## orthorhombic HfTi2Sb [Cmcm], (0 0 1) slab, 5.9 Å thick layer
r2SCAN+SOC results
DOS within ~0.2 eV of E_F: 1.344 states/eV per atom

## orthorhombic YMn2PN [Cmcm], (1 0 0) slab, 5.4 Å thick layer
SOGGA results
DOS within ~0.2 eV of E_F: 1.048 states/eV per atom
spin polarization ratio near the Fermi energy: -3.46 %
highest spin magnetic moment among all atomic sites: 2.969 μ_B

## HgZnSeTe [Pmn21]
WC results
DOS within ~0.2 eV of E_F: 0.021 states/eV per atom

## tetragonal CaMg4Pd2 [P4_2/mnm], (0 0 1) slab, 4.4 Å thick layer
HSE06 results
remark: doubtful
DOS within ~0.2 eV of E_F: 0.369 states/eV per atom

## tetragonal V4Pd5 [I4/mmm]
r2SCAN+SOC results
DOS within ~0.2 eV of E_F: 1.081 states/eV per atom

## monoclinic Pd4Cu3Sn2 [C2/m], (0 0 1) slab, 15.9 Å thick layer
r2SCAN+SOC results
DOS within ~0.2 eV of E_F: 0.384 states/eV per atom

## tetragonal CaMgSb [I4/mmm], (1 0 0) slab, 6.6 Å thick layer
HISS results
DOS within ~0.2 eV of E_F: 0.320 states/eV per atom

## monoclinic PtVMoSe6 [Cm]
r2SCAN+rVV10 results
DOS within ~0.2 eV of E_F: 0.297 states/eV per atom

## monoclinic ZrTi4Ir [C2/m]
PBEsol results
DOS within ~0.2 eV of E_F: 1.226 states/eV per atom

## monoclinic Pd4CuIn [C2/m], (1 1 0) slab, 10.4 Å thick layer
v2-sregTM results
DOS within ~0.2 eV of E_F: 0.494 states/eV per atom

## orthorhombic MnBiO4 [Cmmm], (0 1 0) slab, 6.7 Å thick layer
r2SCAN results
DOS within ~0.2 eV of E_F: 0.265 states/eV per atom
spin polarization ratio near the Fermi energy: 26.25 %
highest spin magnetic moment among all atomic sites: 2.779 μ_B

## ScPt2In, (110) slab, ~7 Å thick, outermost In replaced by Sn
r2SCAN results
remark: doubtful
DOS within ~0.2 eV of E_F: 0.404 states/eV per atom

## monoclinic KOsOBr4 [C2/m], nanosheet, 2-layer
r2SCAN+D3(BJ) results
remark: doubtful
DOS within ~0.2 eV of E_F: 0.788 states/eV per atom
spin polarization ratio near the Fermi energy: -6.72 %
highest spin magnetic moment among all atomic sites: 0.067 μ_B

## tetragonal LaRh2P2 [P4/nmm], (1 0 0) slab, 10.4 Å thick layer
HSE06 results
DOS within ~0.2 eV of E_F: 0.253 states/eV per atom

## LuFe4Ge2 [P42/mnm], (100) surface, 3.5 Å film
r2SCAN results
DOS within ~0.2 eV of E_F: 0.753 states/eV per atom
spin polarization ratio near the Fermi energy: -22.86 %
highest spin magnetic moment among all atomic sites: 2.809 μ_B

## hexagonal NbMoRuC [P-6m2]
r2SCAN results
DOS within ~0.2 eV of E_F: 0.580 states/eV per atom

## monoclinic Ba4TeI4 [C2/m]
BEEF-vdW results
DOS within ~0.2 eV of E_F: 0.464 states/eV per atom

## rhombohedral Ta2W2Mo [R-3m]
OFR2 results
DOS within ~0.2 eV of E_F: 0.528 states/eV per atom

## tetragonal Sr2Pd [I4/mcm], (1 0 1) slab, 12.7 Å thick layer
LDA results
DOS within ~0.2 eV of E_F: 0.573 states/eV per atom

## tetragonal CoPd3 [P4/mmm], (1 1 0) slab, 5.7 Å thick layer
HSE12s results
DOS within ~0.2 eV of E_F: 0.233 states/eV per atom
spin polarization ratio near the Fermi energy: -18.64 %
highest spin magnetic moment among all atomic sites: 2.674 μ_B

## hexagonal close-packed Ba, (0001) slab, 10.7 Å thick layer
LDA results
DOS within ~0.2 eV of E_F: 2.107 states/eV per atom

## Ca2Pd6Sn [P-3m1], (0001) surface, 11.9 Å film
PBEsol results
DOS within ~0.2 eV of E_F: 0.311 states/eV per atom

## hexagonal Ti4SnC2P [P-6m2], (11-20) slab, 7.9 Å thick layer
BEEF-vdW results
DOS within ~0.2 eV of E_F: 0.483 states/eV per atom

## cubic Mn2FeGe [F-43m], (1 1 0) slab, 4.0 Å thick layer
LDA+SOC results
DOS within ~0.2 eV of E_F: 1.038 states/eV per atom
highest spin magnetic moment among all atomic sites: 3.528 μ_B
max. abs. orbital moment on a single atom: 0.038 μ_B